First-principles data

According to DFT-PBE, B27-TiB(001) surface (slab thickness = 6.8 Å) has a near-Fermi-level density of states (DOS, window half-width ≈ 0.2 eV) of 0.791 states/eV per atom. At the DFT (r2SCAN) level, Hf2CN [R-3m, No. 166] shows a near-Fermi-level density of states (DOS, window half-width ≈ 0.2 eV) of 0.207 states/eV per atom and an average vF of 9.602 10⁵ m/s. According to DFT-PBEsol, Mo2WNbTa2(010) surface [Cmm2, No. 35] (slab thickness = 6.9 Å) has a near-Fermi-level density of states (DOS, window half-width ≈ 0.2 eV) of 0.953 states/eV per atom. According to DFT-PBEsol, CrTiP(10-10) surface [P-62m, No. 189] (slab thickness = 22.0 Å) (remark: doubtful) has a near-Fermi-level density of states (DOS, window half-width ≈ 0.2 eV) of 0.639 states/eV per atom. According to DFT-PBEsol, B2 AlIr(110) surface (slab thickness = 8.5 Å) has a near-Fermi-level density of states (DOS, window half-width ≈ 0.2 eV) of 0.420 states/eV per atom. At the WC level, a (111) film of Zr (about 10 Å thick, with Ta for the outermost Zr) shows a near-Fermi-level density of states (DOS, window half-width ≈ 0.2 eV) of 1.751 states/eV per atom. According to DFT (r2SCAN), B32 ZnLi has a near-Fermi-level density of states (DOS, window half-width ≈ 0.2 eV) of 0.300 states/eV per atom and an average vF of 10.46 10⁵ m/s. According to r2SCAN+D3(BJ), an ultrathin sheet of CuCa2O2Br2 [I4/mmm, No. 139] (2L) has a near-Fermi-level density of states (DOS, window half-width ≈ 0.2 eV) of 0.116 states/eV per atom.